DFT results

| Formula | Symmetry | Case | Functional | Remark | Result |
|---|---|---|---|---|---|
| gaseous Cr(OAc)3 | - | name: tris(acetato)chromium | ωB97X-D3(BJ) | - | Hirshfeld charge q(Cr) 0.65 e; Hirshfeld charge on each acetato ligand -0.21 e; Hirshfeld spin density on Cr 2.82; Hirshfeld spin population on each acetato ligand 0.06 |
| Ba-doped polar orthorhombic Hf0.5Zr0.5O2 (Pca2₁) with Ba on 6.25% of cation sites and charge-compensating vacancies on 3.12% of O sites | - | (111) layer under equibiaxial strain of +2%, one Hf15Zr15Ba2O62 special quasi-random cell, domain-wall-free switching through Pbcm with oxygen displaced across the cation layers | r²SCAN+rVV10 | the polar phase is strongly distorted | volume per cation at the transition state 34.44 Å³; calculated band gap (at the transition state) 4.0 eV |
| Ru(dmbd)(CO)3 adsorbed on Ru(10-15) | - | dmbd: 2,3-dimethylbutadiene | detailed balance with unit sticking on rev-vdW-DF2 | this method missed its lab check on binding energies | log10(k_d/s⁻¹) for desorption at 200 °C -32.1; log10(k_d/s⁻¹) for desorption at 300 °C -23.0; log10(k_d/s⁻¹) for desorption at 400 °C -16.7 |
| quartz (silica) | P3221, no. 154 | Ge–Na defect pair (Ge_{Si}–Na_{i}), spin magnetic moments of 0 and 1 μB in charge states +1 and 0, respectively, metastable in charge state 0 | DD-r²SCAN | one charge is never the lowest (negative U); the carrier changes its orbital on the way; from an extrapolated curve; such barriers missed their lab check, and real ones can be far lower | classical electron capture barrier at charge +1 from the configuration coordinate diagram 0.01 eV; Marcus barrier for conduction-band electron capture by the +1 charge state 0.01 eV; Marcus hole-capture barrier, q = 0 2.31 eV |